Calculated properties

r2SCAN+rVV10 gives Na₆HgTe₄ (Imm2) a mean Bader effective charge Q_B of Na of 0.83 e, a mean Bader effective charge Q_B of Hg of 0.12 e and a mean Bader effective charge Q_B of Te of -1.28 e. r²SCAN predicts that Y2Zn16Si (R3m) has a bare plasma frequency ω_pl of 4.27 eV, a root mean square (RMS) electron velocity on the Fermi surface of 7.08 ×10⁵ m/s, a ρ_0λ product of 20.4 ×10⁻¹⁶ Ω m², a ħω_p,min of 3.98 eV, a largest principal value of ω_p of 4.78 eV and a resistivity × MFP along the best axis of 18.0 ×10⁻¹⁶ Ω m². r2SCAN+rVV10 gives KAgClF (P63mc) an energy above the convex hull of 73 meV per atom, a crystal binding energy relative to isolated atoms of 3.32 eV/atom and a ρ of 3.75 g/cc. r²SCAN gives MnPt₁₅In₄ (P4/mmm) an avg. Bader vol. (Mn) of 9.7 Å3, an avg. Bader vol. (Pt) of 17.2 Å3 and an avg. Bader vol. (In) of 12.7 Å3. r2SCAN+U+rVV10 gives Tl₂VCl₄ (I4/mmm) a theoretical smallest direct gap of 2.62 eV and a theoretical SOC-corrected band gap of 2.37 eV. r²SCAN gives CuOsF₆ (R-3) an E_form of -1.87 eV/atom. r²SCAN predicts that Sc₄Ga₂O (I4/mmm) has an absorption cross section per unit volume of a small sphere in water from 400 to 700 nm of 19 μm²/μm³ and an absorption cross section per unit volume of a small sphere in water from 700 to 1350 nm of 5.0 μm²/μm³. r²SCAN predicts that CaPd2Pt3 (P6/mmm) has a theoretical E_g of 0.00 eV. r2SCAN+rVV10 gives C₁₃H₁₂Br₂N₂Zn (P-1) an energy above the convex hull of 185 meV per atom, a crystal binding energy relative to isolated atoms of 4.87 eV/atom and a ρ of 2.05 g/cc. r²SCAN gives Sc₄NiGa (C2/c) a Ni magnetic moment of -0.06 Bohr magnetons. r2SCAN+rVV10 predicts that ordered TiTe₀.₅S₁.₅ (Pm) has a Ti 3d projected DOS at the Fermi level (states/eV per Ti atom) of 0.53, a Te 5s projected DOS at the Fermi level (states/eV per Te atom) of 0.006, a Te 5p projected DOS at the Fermi level (states/eV per Te atom) of 0.086 and a S 3p projected DOS at the Fermi level (states/eV per S atom) of 0.071. r²SCAN gives Ba₂Pt₆GaSn (C2/m) a reflectance (λ = 450 nm) of 55 %, a reflectance (λ = 550 nm) of 52 %, a reflectance (λ = 633 nm) of 52 % and a reflectance (λ = 650 nm) of 52 %. r²SCAN gives Fe₃Se₄ (triiron tetraselenide) (C2/m) an avg. Bader vol. (Fe) of 11.2 Å3 and an avg. Bader vol. (Se) of 26.9 Å3. r2SCAN+rVV10 gives C₂₄H₂₄Cl₂N₈O₄Pt (P-1) a V_zz at the Cl nucleus of 2.03 ×10²¹ V/m², an asymmetry parameter of the electric field gradient at Cl of 0.29, a Cl quadrupolar coupling constant C_Q (absolute value) of 4.01 MHz and a highest zero-field quadrupole resonance frequency of the Cl nuclei of 2.03 MHz. r²SCAN predicts that LiScGe2O6 (P21/c) has a m_h* along b of 5.1 m_0, a hole mass 6° off the ab-plane normal of 5.3 m_0 and an effective mass of holes at 6° to the a-axis of 24 m_0. r2SCAN+U shifted to the HSE06 gap gives CuMg₃₀MnO₃₂ (P4/mmm) a theoretical excess of the optical onset over the energy gap of 0.21 eV, a photon energy at which the direct absorption coefficient reaches 10 μm⁻¹ of 2.30 eV, a 589 nm absorption coefficient due to k-conserving transitions of 0.084 per μm and a η_max of an ideal 0.5 μm thick solar cell (direct transitions only) of 14.3 %. r²SCAN gives Zr₃Te (P4₂/n) a Zr 4d PDOS per atom integrated over occupied states of 3.2, a barycentre of the filled part of the Zr 4d band referenced to the Fermi energy of -1.60 eV, a Te 5s PDOS per atom integrated over occupied states of 1.5, a barycentre of the filled part of the Te 5s band referenced to the Fermi energy of -13.26 eV, a Te 5p PDOS per atom integrated over occupied states of 4.1 and a barycentre of the filled part of the Te 5p band referenced to the Fermi energy of -5.24 eV. r²SCAN predicts that CaY₃Rh₄ (P4/mmm) has an average volume per atom of 19.8 A^3/atom. r²SCAN predicts that CrRh8 (I4/mmm) has a CIELAB lightness of 90, an a* of 2, a CIELAB b* (+ yellow, − blue) of 1 and a CIELAB chroma C* of 2. r²SCAN predicts that Ca₂AgZn₃ (Cm) has an imaginary part of the dielectric constant due to interband transitions at 0.5 eV of 72, an imaginary part of the dielectric constant due to interband transitions at 0.75 eV of 55, an imaginary part of the dielectric constant due to interband transitions at 1 eV of 37, an imaginary part of the dielectric constant due to interband transitions at 1.25 eV of 28, an imaginary part of the dielectric constant due to interband transitions at 1.5 eV of 24 and an imaginary part of the dielectric constant due to interband transitions at 2 eV of 16. r²SCAN predicts that ScMg₅Pd₄ (P4/mmm) has a B_0 of 83 GPa. r²SCAN predicts that La₄Pt₂Ga₅ (P2/m) has a CIELAB lightness of 79, an a* of 2, a CIELAB b* (+ yellow, − blue) of 6 and a CIELAB chroma C* of 6. r²SCAN gives Zr₂SeS₂ (C2/m) a V_zz at the Se nucleus of 1.20 ×10²¹ V/m², an asymmetry parameter of the electric field gradient at Se of 0.91, a V_zz at the S nucleus of 0.70 ×10²¹ V/m², an asymmetry parameter of the electric field gradient at S of 0.90, a S quadrupolar coupling constant C_Q (absolute value) of 1.18 MHz and a highest zero-field quadrupole resonance frequency of the S nuclei of 0.664 MHz. r²SCAN gives K2Sc2As2O (I4/mmm) a B_0 of 44 GPa. r²SCAN predicts that Mg₂CoIn (Cmcm) has an electronic DOS at the Fermi energy of 0.43 per eV per atom. r2SCAN+rVV10 predicts that LaSn2Te4 (Cmcm) has an absorption cross section per unit volume of a small sphere in water from 400 to 700 nm of 8.9 μm²/μm³ and an absorption cross section per unit volume of a small sphere in water from 700 to 1350 nm of 2.5 μm²/μm³. r2SCAN+rVV10 predicts that SrAu2SnSe4 (I222) has an E_form of -0.74 eV/atom. r2SCAN+rVV10 gives Sr₂CaSnO (P4/mmm) a Sn 5s PDOS per atom integrated over occupied states of 1.7, a barycentre of the filled part of the Sn 5s band referenced to the Fermi energy of -7.06 eV, a Sn 5p PDOS per atom integrated over occupied states of 4.5, a barycentre of the filled part of the Sn 5p band referenced to the Fermi energy of -1.65 eV, an O 2p PDOS per atom integrated over occupied states of 5.4 and a barycentre of the filled part of the O 2p band referenced to the Fermi energy of -4.74 eV. r²SCAN predicts that LaGa₃ (P6₃/mmc) has a Ga 4p PDOS per atom integrated over occupied states of 1.9 and a barycentre of the filled part of the Ga 4p band referenced to the Fermi energy of -3.04 eV. r²SCAN predicts that Ni2CuZn9 (P-1) has an electronic DOS at the Fermi energy of 0.24 per eV per atom. r²SCAN predicts that Ca5In4Al (P4/mmm) has an absorption cross section per unit volume of a small sphere in water from 400 to 700 nm of 22 μm²/μm³ and an absorption cross section per unit volume of a small sphere in water from 700 to 1350 nm of 6.4 μm²/μm³. r²SCAN predicts that Nb₃FeRu₂ (Cmmm) has a V_zz at the Fe nucleus of 1.23 ×10²¹ V/m² and an asymmetry parameter of the electric field gradient at Fe of 0.08.